Simulation summary

r²SCAN gives AuGeSi in Pmm2, #25 a L* value of 73, an a* value of 2, a color parameter b* of 1 and a CIELAB chroma C* of 2.

r²SCAN gives BNiW in Pnma, #62 a Vzz(W) of -9.17 ×10²¹ V/m², an EFG asymmetry (W) of 0.49, a Vzz(Ni) of 2.85 ×10²¹ V/m², an EFG asymmetry (Ni) of 0.26, a magnitude of the Ni quadrupole coupling constant of 11.2 MHz and a max. NQR freq. (Ni) of 5.65 MHz.

r²SCAN predicts that Mg₅Ni in Pmma, #51 has a worst-axis ρ0λ of 15.1 ×10⁻¹⁶ Ω m².

r2SCAN+U predicts that BaYbCo4O7 in Cc has a shortest Co–O bond length of 1.83 Å, a shortest Yb–O bond length of 2.21 Å and a shortest Ba–O bond length of 2.72 Å.

r²SCAN predicts that Hf₃In₂Pd₄ in P3̄m1, #164 has a 450 nm reflectance of 42 %, a 550 nm reflectance of 44 %, a 633 nm reflectance of 50 % and a 650 nm reflectance of 51 %.

r²SCAN gives BaPRuZn in P4/nmm, #129 a L* value of 75, an a* value of -2, a color parameter b* of 14 and a CIELAB chroma C* of 14.

r2SCAN shifted to the HSE06 gap predicts that H₈O₈PbSr₂ in P2₁/c, #14 has a refractive index in the long-wavelength limit of 1.71, an electronic dielectric constant of 2.93, a refractive index at 589 nm of 1.74, a Δn (long-wavelength limit) of 0.019, an optical anisotropy Δn (589 nm) of 0.020 and an Abbe's number of 36.

r²SCAN gives AgGaPdZn in F4̄3m, #216 a mean atomic volume of 15 Å3/atom.

r2SCAN+U gives CuO₆OsSr₂ in I4/m, #87 an average QTAIM atomic volume of Sr of 15.7 Å3, an average QTAIM atomic volume of Cu of 8.8 Å3, an average QTAIM atomic volume of Os of 9.8 Å3 and an average QTAIM atomic volume of O of 12.2 Å3.

r2SCAN+rVV10 gives MgRaS₂ in Pmmn, #59 an energy separation between the two highest valence bands of 0.00 eV.

r²SCAN predicts that Ca2Pt4Al3Ge in P-4m2 has a DOS at the Fermi level (SOC included) of 0.52 per eV per atom.

r2SCAN+rVV10 gives C₁₀H₁₇N₃O₆ in P1̄, #2 an average electron effective mass of 10.00 m₀.

r²SCAN gives Ag9Zn2Sn in P4/mmm an interband imaginary permittivity ε″ at 0.5 eV of 105, an interband imaginary permittivity ε″ at 0.75 eV of 46, an interband imaginary permittivity ε″ at 1 eV of 33, an interband imaginary permittivity ε″ at 1.25 eV of 21, an interband imaginary permittivity ε″ at 1.5 eV of 15 and an interband imaginary permittivity ε″ at 2 eV of 5.9.

r2SCAN+U predicts that NiO₁₀U₃ in P1̄, #2 has an elastic constant C45 of 14.2 GPa, an elastic constant C46 of -30.5 GPa and an elastic constant C56 of -33.6 GPa.

r2SCAN+rVV10 predicts that NH4BH4 in Pma2 has a hole mass parallel to the c-axis of 0.56 m₀, a mh* along a of 9.2 m₀ and a hole effective mass along [010] of 15 m₀.

r²SCAN gives CaFe₂Si₃ in Cmcm, #63 a mean Fe spin moment together with the spin it induces in its surroundings of 1.31 Bohr magnetons.

r²SCAN gives CaRh₃Si₇ in R3̄c, #167 an abs. cross section per particle volume (small sphere in water, 400–700 nm) of 8.9 μm²/μm³ and an abs. cross section per particle volume (small sphere in water, 700–1350 nm) of 3.6 μm²/μm³.

r2SCAN+rVV10 predicts that AgBa₂GaS₄ in P2₁/c, #14 has a heat of formation of -1.6 eV/atom.

r²SCAN gives HgK₂O₂ in I4/mmm, #139 a ⟨q_Bader⟩(K) of 0.83 e, a ⟨q_Bader⟩(Hg) of 0.65 e and a ⟨q_Bader⟩(O) of -1.15 e.

r²SCAN predicts that CrTiVW in F4̄3m, #216 has a Ti 3d electron count per atom (filled states) of 2.9, a centre of gravity of the occupied Ti 3d states with respect to the Fermi energy of -1.66 eV, a V 3d electron count per atom (filled states) of 3.9, a centre of gravity of the occupied V 3d states with respect to the Fermi energy of -1.62 eV, a W 5d electron count per atom (filled states) of 5.1 and a centre of gravity of the occupied W 5d states with respect to the Fermi energy of -2.29 eV.

r2SCAN+rVV10 predicts that La₃Sb₃Sr in P2₁3, #198 has a mean atomic volume of 33 Å3/atom.

r2SCAN+U gives BaLa₇Mn₈O₂₄ in Pm3̄m, #221 a Mn atomic magnetic moment μ(Mn) of 3.36 Bohr magnetons.

r²SCAN predicts that AuCo₂Zr₅ in I4/mcm, #140 has a largest sphere-integrated spin magnetic moment of 0.67 Bohr magnetons.

r²SCAN predicts that CaCuGe₂ in Cmcm, #63 has a DOS(EF) of 0.27 per eV per atom.